Calculated properties

Calculations on the reaction Ir(EtCp)(cod)* → Ir(cod)* + (EtCp)* on Ir(111) (cod: 1,5-cyclooctadiene) with rev-vdW-DF2 (remark: the saddle is mainly another motion than the bond's breaking) yield a stretched Ir-C bond length in the TS geometry (bond breaking) of 2.20 Å, a magnitude of the TS imaginary frequency with the slab atoms held fixed of 42 1/cm, a transition-state net Bader charge of the adsorbate of 0.39 e and a ZPE(TS) − ZPE(reactant state) of -0.12 eV.
Calculations on ZrO2 with the monoclinic P21/c structure and 12.5% cationic substitution by Ti (polar-phase (111) in-plane lattice, ε_∥ = +2%, this phase in its lowest-energy epitaxial orientation, single quasirandom Zr28Ti4O64 supercell) with GGA-PBEsol (remark: not checked against measurements) yield a shortest axis of the pseudocubic unit cell of 4.920 Å, a second-longest pseudocubic lattice parameter of 5.100 Å and a longest edge of the pseudocubic cell of 5.294 Å.